Simulation summary

- tungsten molybdenum carbide WMoC (I4̄m2), -0.8% uniaxial strain along [110]: GGA-PBEsol density of electronic states g(E) within roughly 0.2 eV on either side of the Fermi level 0.411 states/eV per atom, strain energy per atom 1.151 meV per atom, σ_uniaxial (tensile > 0) -3.724 GPa
- WC-type vanadium mononitride: GGA-PBE Fermi-surface average of vF 2.507 10⁵ m/s
- Zr2Ta2WRe (C2/m): SevenNet-l3i5 (machine-learned potential) bulk modulus 198 GPa
- Fe₃Mn intermetallic (Pm3̄m): BLYP (remark: doubtful: it includes the strain energy of another functional's geometry) formation energy per atom 0.25 eV/atom
- ordered In₀.₅Ga₀.₂₅Al₀.₂₅N (Pm), -1% uniaxial strain along [010]: r2SCAN meta-GGA volume per atom 13.2 Å³ per atom
- CoPt₂NiAl₄ intermetallic (I4mm), -1% biaxial strain in the (001) plane: GGA-PBEsol density of electronic states g(E) within roughly 0.2 eV on either side of the Fermi level 0.471 states/eV per atom, spin polarization near the Fermi level 7.11 %, highest spin magnetic moment among all atomic sites 0.223 μ_B, strain energy per atom 1.293 meV per atom, mean in-plane stress (negative in compression) -1.103 GPa
- Cd3SSeTe (P3m1), +1.5% biaxial strain in the (0001) plane: r2SCAN meta-GGA volume per atom 30.2 Å³ per atom
- PbCdI4 (R-3m): r²SCAN+rVV10 formation energy per atom -0.98 eV/atom
- Ta3Mo2CrN6 (P3m1), +1% biaxial strain in the (0001) plane: LDA (VWN) density of electronic states g(E) within roughly 0.4 eV on either side of the Fermi level 0.450 states/eV per atom
- TiCo₂Be intermetallic (Fm3̄m): DFT-LDA volume per atom 10.2 Å³ per atom
- magnesium osmium oxide MgOsO₃ (R3̄): GGA-PBE magnetic moment 0.20 μ_B/atom
- TaSSe (P3̄m1), P-3m1 order with 10% unlike pairs: PBE+D3(BJ) ΔE relative to the P63mc configuration 3.146 meV per atom
- lanthanum yttrium lutetium oxide La₂YLuO₆ (P3m1), +1.5% uniaxial strain along [11-20], other dimensions held: CHGNet 0.3.0 (machine-learned potential) strain energy per atom 1.882 meV per atom, σ_uniaxial (tensile > 0) 2.571 GPa
- AlB₃As₄ (P6̄m2): GFN1-xTB (tight binding) (remark: doubtful: it relaxed to a cell whose proportions differ from the given one's by over 8%) volume per atom 18.3 Å³ per atom
- calcium magnesium zinc arsenide CaMgZn₄As₄ (P2/m), +0.75% shear strain between [100] and [010]: GGA-PBEsol mean nearest-neighbour distance 2.563 Å, shortest As–neighbor distance in the first coordination shell 2.476 Å, d_max from As to its first coordination shell 2.957 Å
- CdPb (P-6m2): revTPSS volume per atom 26.2 Å³ per atom
- ordered Ge₀.₅SiSn₀.₅C (P3m1), +2.4% biaxial strain in the (0001) plane: GGA-PBEsol computed VBM–CBM gap 0.00 eV
- Si₈C₇Ge (Pm), +2.4% uniaxial strain along [001]: GGA-PBEsol density of electronic states g(E) within roughly 0.4 eV on either side of the Fermi level 0.077 states/eV per atom
- BiInSe2Te, sheet, +0.5% biaxial strain in its plane: GGA-PBE (remark: doubtful) electron affinity 4.55 eV
- ordered In₀.₅Al₀.₂₅Ga₀.₂₅As (Pm), +1.5% uniaxial strain along [100], other dimensions held: GGA-PBEsol (remark: doubtful: the gap is so narrow that the bands may be crossed or inverted) computed VBM–CBM gap 0.12 eV
- BeCu₂ intermetallic (Fd3̄m): GGA-PBEsol density of electronic states g(E) within roughly 0.2 eV on either side of the Fermi level 0.485 states/eV per atom
- cubic titania (Fm3̄m): r2SCAN meta-GGA bulk modulus 276 GPa; vs experiment: TiO2 (phase not stated): bulk modulus 208 GPa
- CrMoNi6 (Pmm2): GGA-PBE computed VBM–CBM gap 0.00 eV
- lithium bromide (LiBr) (F4̄3m): GW (G₀W₀@PBE) computed VBM–CBM gap 7.55 eV; vs experiment: LiBr (rock salt, Fm-3m): band gap 7.6 eV (mostly low-temperature values)